Calculated properties

B2GP-PLYP-D3(BJ)//ωB97X-D3(BJ) predicts that the ionizing collision of an electron with a free TiHCl₃ molecule producing TiCl₃ + H⁺ + 2e (remark: not checked against measurements) has a thermochemical threshold energy at 0 K of 15.73 eV.
PBE0-D3(BJ)//ωB97X-D3(BJ) gives CF₂CO⁺ formation from gas-phase CF₃CO (e⁻ + CF₃CO → CF₂CO⁺ + F + 2e⁻) (parent molecule: trifluoroacetyl radical) (remark: not checked against measurements) a thermochemical threshold energy at 0 K of 13.06 eV.
ωB97M-V//ωB97X-D3(BJ) gives the gas-phase dissociative electron attachment e⁻ + NiCpH → NiH⁻ + Cp (remark: not checked against measurements; a ground state's spin is unsure) a thermochemical threshold energy at 0 K of 2.37 eV.
B2GP-PLYP-D3(BJ)//ωB97X-D3(BJ) gives the gas-phase dissociative ionization e⁻ + YMeCl2 → YCl2 + CH3⁺ + 2 e⁻ (remark: not checked against measurements) a thermochemical threshold energy at 0 K of 12.55 eV.
CCSD(T)//ωB97X-D3(BJ) predicts that gas-phase dissociative attachment (e + Co(SiH₃)(CO)₂ → CO + Co(SiH₃)(CO)⁻) (remark: not checked against measurements; a ground state's spin is unsure) has a thermochemical threshold energy at 0 K of -0.79 eV.
B2GP-PLYP-D3(BJ)//ωB97X-D3(BJ) predicts that the gas-phase dissociative ionization e⁻ + AsH2(NEtMe) → AsH(NEtMe) + H⁺ + 2 e⁻ (remark: not checked against measurements) has a thermochemical threshold energy at 0 K of 16.31 eV.
ωB97M-V//ωB97X-D3(BJ) predicts that the gas-phase dissociative electron attachment e⁻ + AlMe2(CH2tBu) → AlMe(CH2tBu) + CH3⁻ (remark: not checked against measurements) has a thermochemical threshold energy at 0 K of 3.58 eV.
PBE0-D3(BJ)//ωB97X-D3(BJ) gives the gas-phase dissociative electron attachment e⁻ + WSCl3 → WCl3 + S⁻ (remark: not checked against measurements) a thermochemical threshold energy at 0 K of 2.83 eV.
r2SCAN-D4//ωB97X-D3(BJ) gives the gas-phase ion-pair formation e⁻ + SnMe3(Me-amd) → SnMe3⁺ + Me-amd⁻ + e⁻ (Me-amd: N,N'-dimethylacetamidinato) (remark: not checked against measurements) a thermochemical threshold energy at 0 K of 7.70 eV.
CCSD(T)//ωB97X-D3(BJ) gives the gas-phase dissociative ionization e⁻ + AsH2Me → AsHMe + H⁺ + 2 e⁻ (remark: not checked against measurements) a thermochemical threshold energy at 0 K of 16.69 eV.
ωB97M-V//ωB97X-D3(BJ) predicts that dissociative electron attachment to gas-phase HfHF₃ yielding HfHF₂⁻ + F (remark: not checked against measurements) has a thermochemical threshold energy at 0 K of 6.27 eV.
r2SCAN-D4//ωB97X-D3(BJ) predicts that gas-phase negative ion formation via e⁻ + SiFClBr → SiFBr + Cl⁻ (remark: not checked against measurements) has a thermochemical threshold energy at 0 K of -0.48 eV.
ωB97M-V//ωB97X-D3(BJ) gives the gas-phase dissociative electron attachment e⁻ + Hf(OMe)4(NCMe) → Hf(OMe)4⁻ + MeCN (NCMe: acetonitrile) (remark: not checked against measurements) a thermochemical threshold energy at 0 K of 1.08 eV.
B2GP-PLYP-D3(BJ)//ωB97X-D3(BJ) predicts that dissociative ionization of gaseous TaCl₄(OAc) by electron impact to give TaCl₄, rearranged OAc⁺ and 2 outgoing electrons (remark: not checked against measurements) has a thermochemical threshold energy at 0 K of 12.07 eV.
PBE0-D3(BJ)//ωB97X-D3(BJ) gives the gas-phase dissociative electron attachment e⁻ + MoCp(CO)(NO) → Mo(CO)(NO)⁻ + Cp (remark: not checked against measurements) a thermochemical threshold energy at 0 K of 3.20 eV.
ωB97M-V//ωB97X-D3(BJ) predicts that the gas-phase dissociative electron attachment e⁻ + Ta(NtBu)(NH2)2 → Ta(NH2)2⁻ + NtBu (remark: not checked against measurements) has a thermochemical threshold energy at 0 K of 5.66 eV.